DFT results

DFT (PBEsol) run on V2NbO6 (P42/mnm, tetragonal) finished: total magnetic moment per atom = 0.33 μB per atom